First-principles data

Task: estimate the rev-vdW-DF2 result for the reaction AlH(dmap)* → AlH* + dmap* on Al/Ni-terminated NiAl(110) (dmap: 1-dimethylamino-2-propoxide) (remark: this method puts whole depositions too far uphill).
Answer: surface reaction energy ΔE, each adsorbate in its own cell 0.90 eV

Task: estimate the B2GP-PLYP-D3(BJ)//ωB97X-D3(BJ) result for gaseous AlEtCl (name: chloro(ethyl)aluminium).
Answer: AIE 6.81 eV

Task: estimate the r2SCAN result for monoclinic (P21/c) HfO2 with Te on 6.25% of the cation sites (stress-free, one quasi-random Hf30Te2O64 cell) (remark: not checked against measurements).
Answer: relative energy with respect to the ferroelectric Pca2_1 phase -63.1 meV per formula unit

Task: estimate the RPBE//rev-vdW-DF2 result for Ti(NH<sub>3</sub>)Br<sub>2</sub>* → TiBr<sub>2</sub>* + NH<sub>3</sub>* on N/Ti-terminated TiN(100) (remark: this method puts whole depositions too far uphill).
Answer: surface reaction energy ΔE, each adsorbate in its own cell 0.14 eV

Task: estimate the LDA result for tetragonal (P42/nmc) HfO2 with In on 3.12% of the cation sites and Nb on 3.12% of the cation sites (stress-free, one quasi-random Hf30InNbO64 cell) (remark: not checked against measurements).
Answer: min(a<sub>pc</sub>, b<sub>pc</sub>, c<sub>pc</sub>) 5.005 Å, middle pseudocubic lattice parameter 5.006 Å and longest edge of the pseudocubic cell 5.113 Å

Task: estimate the B2GP-PLYP-D3(BJ)//ωB97X-D3(BJ) result for gaseous MoCl2(CO)3 (name: tricarbonyldichloromolybdenum) (remark: not checked against measurements).
Answer: vertical electron detachment energy of the anion 4.07 eV

Q: What does HSE06 give for a single H2O inserted into amorphous In-Ga-Zn oxide (5:1:6 cation ratio) as an intact molecule or an OH pair (at a site beside a void where it rests at charge 0 as two hydroxyls, with O bonded to Zn at 1.99 Å, In at 2.30 Å, In at 2.47 Å, and O bonded to Zn at 2.01 Å, Zn at 2.03 Å, In at 2.16 Å) (remark: a learned potential made the glass; not checked against measurements, and a related check on crystals missed; one site in one model)?
A: The reaction energy for dissociation of the molecule into two hydroxyls is -0.57 eV.

Q: What does ωB97X-D3(BJ) give for the reaction of SiH<sub>2</sub>Cl<sub>2</sub> with HI to form SiH<sub>2</sub>ClI and HCl in the gas phase?
A: The Δ<sub>r</sub>S(298 K, 1 bar) is 5.8 J/(mol K) and the zero-point energy correction to the reaction enthalpy is 1.5 kJ/mol.

Task: estimate the HSE06 on r²SCAN+rVV10 geometries result for magnesium- and silicon-codoped wurtzite AlN, with 16.7% and 16.7% of cation sites occupied, respectively ((0001) layer biaxially strained by -2%, one Al<sub>32</sub>Mg<sub>8</sub>Si<sub>8</sub>N<sub>48</sub> quasirandom cell, no configurational averaging) (remark: this method missed its lab check).
Answer: computed E<sub>gap</sub> (counting any defect levels) 4.42 eV

Task: estimate the r²SCAN ΔSCF result for an O atom (of a hydroxyl; neighbours Ga at 1.97 Å (which has 4 O), In at 2.24 Å (5 O), Zn at 2.31 Å (5 O); H at 0.966 Å; 0.97 Å from the defect) at interstitial H (charge +1; as a hydroxyl; nearest metals Ga at 2.4 Å, In at 2.6 Å, Zn at 2.8 Å, Ga at 3.2 Å and Zn at 3.3 Å) in reduced-density amorphous InGaZnO<sub>4</sub> (ρ = 4.75 g cm⁻³) (remark: a learned potential made the glass; without the cell's charged background, about 0.2 eV higher per unit of positive charge).
Answer: O 1s BE shift vs. mean O BE of the defect-free film 1.90 eV

Task: estimate the optB86b-vdW result for 4-layer WS<sub>2</sub> with AbA BcB AbA BaB stacking (site order: bottom to top, uppercase = anion) (remark: not checked against measurements).
Answer: a (fixed at the monolayer value) 3.168 Å, interlayer binding energy per unit area per interface 25.16 meV Å⁻², out-of-plane potential difference (top minus bottom, in vacuum) 0.2 mV and out-of-plane polarization P_2D (positive upward) 0.002 pC/m

Task: estimate the LAK result for RhV (P4/mmm) (r2SCAN lattice parameters and atomic positions) (remark: the lattice has imaginary phonons at 295 K in one or more functionals).
Answer: Fermi velocity averaged over the Fermi surface 5.38 ×10⁵ m/s

Task: estimate the rev-vdW-DF2//r²SCAN+rVV10 result for tetrakis(dimethylamido)hafnium adsorbed on a full inhibitor layer of bis(dimethylamino)dimethylsilane (bound by SiMe2(NMe2)2 + H* → SiC4H12N* + C2H7N; 2.1 per nm²) on a-SiO<sub>2</sub> slab with 4.1 surface OH per nm² (surface cell area 1.45 nm²) (remark: not checked against measurements; one patch of a glass that a learned potential made; the slab has a lower form).
Answer: molecular E<sub>ads</sub>, negative for exothermic adsorption -0.63 eV

Q: What does LAK on r²SCAN geometries give for an In atom (neighbours O at 2.09, 2.09, 2.13, 2.23 and 2.40 Å; nearest metal Zn at 3.02 Å; 5.68 Å from the defect) at an O vacancy (charge +1; the missing O was bonded to 1 Ga and 2 Zn; nearest metals Zn at 1.8 Å, Ga at 1.8 Å, Ga at 2.8 Å, Zn at 2.9 Å and Zn at 3.4 Å) in amorphous In-Ga-Zn oxide (In:Ga:Zn = 1:3:6) (remark: not checked against measurements; a learned potential made the glass; it may ionize in a larger cell; the isotropic part lacks core polarization; this form is never the stable one in HSE06)?
A: The a<sub>iso</sub>(¹¹⁵In) is 48.6 MHz, the smallest-magnitude principal value of the ¹¹⁵In hyperfine tensor is 48.0 MHz, the A<sub>mid</sub>(¹¹⁵In) (hyperfine principal value of intermediate magnitude) is 48.1 MHz and the largest-magnitude principal value of the ¹¹⁵In hyperfine tensor is 49.6 MHz.

Task: estimate the RPBE//rev-vdW-DF2 result for the dissociation of adsorbed AlCl<sub>2</sub> into adsorbed AlCl and Cl on Ru(0001).
Answer: activation energy (E<sub>a</sub>) relative to the adsorbed reactant state 0.09 eV

Task: estimate the ωB97X-D3(BJ) result for gaseous Rh(acac)(C2H4)⁺ (doublet, cation of: (acetylacetonato)(ethylene)rhodium).
Answer: shortest central atom–ligand distance d(Rh–O) 1.928 Å, longest Rh–O distance from the central atom to a ligand 1.950 Å, center-to-ligand Rh-C separation 2.223 Å, smallest C2H4-Rh-O angle 89 degrees, largest C2H4-Rh-O angle 176 degrees and θ_O-Rh-O 95 deg

Q: What does PBEsol give for LuSi (Cmcm) (remark: not checked against measurements)?
A: The ρλ along the a axis at constant λ is 44.0 ×10⁻¹⁶ Ω m², the resistivity–mean free path product for transport along b, constant-λ approximation is 29.5 ×10⁻¹⁶ Ω m², the ρ₀λ product along c (constant mean free path approximation) is 7.31 ×10⁻¹⁶ Ω m² and the direction-averaged ρ₀λ product (constant mean free path approximation) is 15.5 ×10⁻¹⁶ Ω m².

Q: What does ωB97X-D3(BJ) give for gaseous Mg(OH)(OiPr)⁻ (doublet, anion of: hydroxo(isopropoxo)magnesium)?
A: The ZPE correction is 2.981 eV.

Q: What does LAK on r²SCAN geometries give for an O atom (bonded to 2 In and 1 Zn at 1.96 to 2.07 Å) in amorphous phase of In-Ga-Zn-O with 2:1:1 cation stoichiometry (sample 2, generated by quenching, no defect introduced) (remark: such values missed their lab check; a learned potential made the glass)?
A: The ¹⁷O C_Q is 4.81 MHz.

Task: estimate the r²SCAN with HSE06 band edges + a polaron self-interaction correction result for Y on Pb's site in tetragonal PbTiO3 (P4mm) (remark: less sure for a partly filled d or f shell; the host's gap is unsure; this method missed its lab check).
Answer: (0/+) CTL above the VBM 2.96 eV and donor ionization energy (0/+) 0.09 eV

Q: What does r2SCAN give for an O atom (bonded to 2 Ga; 3.53 Å from the defect) at interstitial H (charge -1; as H on metal; nearest metals Ga at 1.6 Å, Ga at 2.5 Å, Zn at 2.8 Å, Zn at 2.9 Å and Zn at 3.4 Å) in amorphous phase of In-Ga-Zn-O with 1:3:2 cation stoichiometry (remark: not checked against measurements; a learned potential made the glass; usually not the lowest form at this charge; includes a lasting rearrangement of the glass; without the cell's charged background, about 0.2 eV higher per unit of positive charge; with the core hole its sign may differ)?
A: The initial-state O 1s core-level shift (CLS) from the mean O binding energy in the defect-free film is -0.86 eV and the initial-state chemical shift of the O 1s XPS binding energy from the same atom's defect-free value is -0.07 eV.

Q: What does PBE0-D3(BJ)//ωB97X-D3(BJ) give for the gas-phase ion-pair formation e⁻ + WO2(NMe2)2 → WO2(NMe2)⁻ + NMe2⁺ + e⁻ (remark: not checked against measurements; a ground state's spin is unsure; the ion is taken intact, though it has a lower isomer)?
A: The thermodynamic threshold (T = 0 K) is 10.84 eV.

Task: estimate the DD-PBE0 result for a single H2O inserted into amorphous In-Ga-Zn oxide (5:1:3 cation ratio) as an intact molecule or an OH pair (at a site beside a void where it rests at charge 0 as two hydroxyls, with O bonded to Zn at 2.06 Å, In at 2.23 Å, In at 2.24 Å, and O bonded to Zn at 2.08 Å, In at 2.15 Å, In at 2.51 Å, Fermi level at the conduction band minimum, against water vapour) (remark: a learned potential made the glass; not checked against measurements, and a related check on crystals missed; without dispersion; one site in one model).
Answer: formation energy in charge state 0 -0.78 eV

Q: What does PBEsol give for polar orthorhombic (Pca21) ZrO<sub>2</sub> with Y on 12.5% of the cation sites and compensating vacancies on 3.12% of the O sites (unstressed, one Zr<sub>28</sub>Y<sub>4</sub>O<sub>62</sub> special quasi-random structure, single-domain, long axis labelled 1, positive 3 along the polarization relative to the fluorite parent phase) (remark: not checked against measurements; a more distorted form of the stress-free polar phase is lower)?
A: The elastic stiffness C<sub>44</sub> is 67 GPa, the elastic stiffness C<sub>55</sub> is 65 GPa and the elastic stiffness C<sub>66</sub> is 95 GPa.